r²SCAN predicts that an (100)-oriented 180° domain boundary in polar orthorhombic HfO₂, space group Pca2_1 (with the tetragonal pattern kept and the polar layers in register, at -1% biaxial strain across the polar axis) (remark: not checked against measurements) has a wall energy of 274 mJ/m², a barrier for the whole wall to move one step (with oxygen staying in its cation tetrahedron) of 102.8 mJ/m² and a change in polarization across the wall (with oxygen staying in its cation tetrahedron) of 110.9 μC/cm².